[r²SCAN] low-density non-crystalline InGaZnO4 (mass density 5.24 g/cm³), Zn atom (bonded to 4 O; 2.44 Å from the defect) at an O vacancy (charge +2; the missing O was bonded to 1 In, 1 Ga and 1 Zn; nearest metals Ga at 2.1 Å, In at 2.4 Å, Zn at 2.4 Å, Zn at 2.8 Å and In at 3.2 Å) (remark: such values missed their lab check; a learned potential made the glass): ⁶⁷Zn NQCC (C_Q) = 37.4 MHz, EFG asymmetry parameter η = 0.42